With r²SCAN+rVV10, we obtain for a top Ti atom (originally bonded to 5 O) carrying 1 acnac (the surface has 1 H on its O atoms; acnac = 4-iminopent-2-en-2-olate) on bare anatase TiO2(101) (1.55 nm² cell) (remark: a state may be metastable) a net Bader charge on the Ti atom of 2.34 e, a Q_Bader(ligands, total) of -0.52 e, a distance the Ti atom is displaced outwards of 0.10 Å, a shortest bond length between the Ti atom and the surface of 1.87 Å and a number of bonds anchoring the titanium atom to the surface that remain of 4.